According to ωB97M-V//ωB97X-D3(BJ), the gas-phase dissociative ionization e⁻ + SbMe2(iPr) → SbMe(iPr)⁺ + CH3 + 2 e⁻ (remark: not checked against measurements) has a thermochemical threshold at 0 K of 9.75 eV.
At the RPBE//rev-vdW-DF2 level, atomic Si adsorbed on Ni/Si-terminated NiSi(111) precovered with 2.6 Si per nm² (1.54 nm² cell) (remark: the same calculation in rev-vdW-DF2 missed its lab check on clean surfaces; the clean surface's cell may differ in width) shows an adsorption energy difference from the bare surface (positive if weaker) of 0.85 eV.
At the hybrid DFT (HSE06) level, Al on Hf's site next to a vacancy of O in HfZrO4 (Pc) (an ordered alloy, in its lowest form at each charge) (remark: the supercell may bias an open shell's anisotropy; not checked against measurements) shows a strain derivative of the formation energy in charge state 0 under tensile biaxial strain in the (001) plane of 75 meV/% and a strain derivative of the defect formation energy under uniaxial tension along [100], charge state 0 of 5 meV/%.
At the HSE06-D3(BJ)//r2SCAN+rVV10 level, the reaction AlCl3* + CO(g) → AlCl3(CO)* at a top Al atom (originally bonded to 3 O) on clean α-Al2O3(0001) (A = 1.37 nm² per surface cell) (remark: not checked against measurements; a state may be metastable) shows a ΔE_rxn for the ligand-uptake step of 2.34 eV.
According to PBE0-D3(BJ)//ωB97X-D3(BJ), the gas-phase dissociation RuF2(OH) → RuF(OH) + F (remark: not checked against measurements) has a BDE(0 K) of 3.50 eV.
At the r2SCAN+rVV10 level, Si(OEt)4 adsorbed on fluorinated monoclinic HfO2(001), with 7.6 bridging F per nm² (adsorbed as the whole molecule, 0.95 per square nanometre) (remark: not checked against measurements; one of several forms of this termination; the surface is metastable, as it has a lower form; at best metastable, as a reacted form is lower in r2SCAN+rVV10) shows an adsorption energy, defined as E(adsorbate/surface) − E(surface) − E(free adsorbate) of -2.06 eV.
According to HSE06 on r2SCAN geometries, an O atom (bonded to 1 In and 2 Zn; 2.63 Å from the defect) at interstitial H (charge -1; as a hydroxyl; nearest metals In at 2.4 Å, In at 2.5 Å, Zn at 2.6 Å, Zn at 2.8 Å and Ga at 3.1 Å) in InGaZnO4 in a low-density amorphous state at 5.24 g/cm³ (remark: such values missed their lab check; a learned potential made the glass; metals trap two of the electrons, and in HSE06 such forms are almost never as stable as charge +1; includes a lasting rearrangement of the glass) has a nuclear quadrupole coupling constant C_Q of ¹⁷O of 5.60 MHz.
At the RPA@PBEsol//r2SCAN+rVV10 level, ZrCl4/α-cristobalite SiO2(101), single-silanol density 4.9 nm⁻² (adsorbed as the whole molecule, 0.61 per square nanometre) (remark: not checked against measurements) shows an adsorption energy, defined as E(adsorbate/surface) − E(surface) − E(free adsorbate) of -0.84 eV.
According to r2SCAN + T-matrix, the point defect Ti_i in diamond cubic silicon (net charge: +1, number of unpaired electrons: 3) (remark: not checked against measurements; leaves out scattering by the defect's spin or reorientation) has a resonance frequency for phonon scattering of 7.2 THz.
At the DFT (r2SCAN) level, the point defect As_O in α-tellurium dioxide (P4_12_12) shows a Q_Bader(As), q = +3 of 1.19 e, a Q_Bader(As), q = +1 of 0.43 e and a Q_Bader(As), q = -1 of -0.36 e.
At the scalar-relativistic CCSD(T) level, a two-atom system of uncharged Ge and Sr in free space (lowest electronic state found, relative to the separated-atom limit) (remark: not checked against measurements) shows an interaction energy ΔE_int at 2.6 Å of -0.803 eV.
At the ωB97M-V without VV10//ωB97X-D3(BJ) level, gaseous TaCl5(NH3) (name: amminepentachlorotantalum) (remark: not checked against measurements) shows a mean static electronic polarizability ⟨α⟩ of 19.3 Å3.
According to DD-r2SCAN, the point defect Hg_Si in beta-silicon nitride (total magnetic moment 1 μB for q = -3 and 0 μB for q = -4) (remark: it has rearranged away from the named sites; one charge is never the lowest (negative U); an unsure charge correction) has a transition level (−3/−4) above Ev of 5.52 eV and a transition level (−3/−4) below Ec of 1.44 eV.
At the B3LYP-D4/C-PCM level, the second transition state in the aqueous oxidation of the Ge-Te bond of GeH2(OH)-TeGeH3 (a cluster model of GeTe) by Br2 (3 further explicit waters, etchant at 1 mol/L, multistep oxidation; at this point: Ge-O forms, Ge-Te breaks and Br-Br breaks) (remark: the vibrations don't confirm a saddle) shows a Ge–Te distance to the leaving group of 2.686 Å, a modulus of the imaginary frequency ωi of 14 cm⁻¹, a Ge-O distance (forming bond) of 3.433 Å and an angle θ between the incipient bond and the bond to the leaving group (LG) of 168 °.
According to B2GP-PLYP-D3(BJ)//ωB97X-D3(BJ), the gas-phase dissociative ionization e⁻ + AlH(tBu) → AlH⁺ + tBu + 2 e⁻ (remark: not checked against measurements) has a thermochemical threshold at 0 K of 9.54 eV.
According to rev-vdW-DF2, the CH3NHCH2/Ru(0001) adsorption system has a shortest C–Ru bond length between adsorbate and surface of 2.17 Å, a shortest H–Ru bond length between adsorbate and surface of 2.02 Å, a shortest N–Ru bond length between adsorbate and surface of 2.17 Å, a max. C-H bond length (adsorbate) of 1.15 Å, a length of the C–N bond in the adsorbed state of 1.48 Å and a length of the N–H bond in the adsorbed state of 1.03 Å.